When a Zn atom (bonded to 4 O at 1.92 to 1.98 Å) in non-crystalline InGaZnO4 formed by cooling at 3 kelvin per picosecond (non-defective cell, melt-quench realization 1) is calculated with LAK on r2SCAN geometries (remark: such values missed their lab check; a learned potential made the glass), the quadrupole coupling C_Q of ⁶⁷Zn is -16.0 MHz. When a Zn atom (bonded to 4 O; 2.55 Å from the defect) at interstitial H (charge +1; as a hydroxyl; nearest metals Zn at 2.2 Å, Zn at 2.4 Å, Ga at 2.4 Å, Zn at 2.5 Å and Zn at 2.5 Å) in amorphous multicomponent oxide with In, Ga and Zn cations in a mole ratio of 1:3:2 is calculated with r2SCAN (remark: such values missed their lab check; a learned potential made the glass), the quadrupole coupling C_Q of ⁶⁷Zn is 34.2 MHz and the field-gradient asymmetry η is 0.36. We ran HSE06 on r2SCAN geometries on a Zn atom (bonded to 5 O; to 4 O without the defect; 2.68 Å from the defect) at interstitial H (charge +1; as a hydroxyl; nearest metals Zn at 2.4 Å, Ga at 2.5 Å, Zn at 2.7 Å, Zn at 2.7 Å and Zn at 2.7 Å) in amorphous multicomponent oxide with In, Ga and Zn cations in a mole ratio of 1:1:4 (remark: such values missed their lab check; a learned potential made the glass; includes a lasting rearrangement of the glass) and found that its quadrupole coupling C_Q of ⁶⁷Zn is -18.0 MHz. We ran r2SCAN on a Zn atom (bonded to 4 O at 1.94 to 2.06 Å) in amorphous multicomponent oxide with In, Ga and Zn cations in a mole ratio of 4:2:3 (non-defective cell, melt-quench realization 6) (remark: such values missed their lab check; a learned potential made the glass) and found that its quadrupole coupling C_Q of ⁶⁷Zn is -21.0 MHz and its field-gradient asymmetry η is 0.64. We ran HSE06 on r2SCAN geometries on a Zn atom (bonded to 4 O at 1.91 to 2.19 Å) in amorphous In-Zn oxide (In:Zn = 1:3) (defect-free, quenched sample 4) (remark: such values missed their lab check; a learned potential made the glass) and found that its quadrupole coupling C_Q of ⁶⁷Zn is -27.9 MHz. When a Zn atom (bonded to 4 O at 1.95 to 2.10 Å) in amorphous In-Ga-Zn oxide (In:Ga:Zn = 1:1:2) (defect-free, quenched sample 6) is calculated with HSE06 on r2SCAN geometries (remark: such values missed their lab check; a learned potential made the glass), the quadrupole coupling C_Q of ⁶⁷Zn is 24.5 MHz.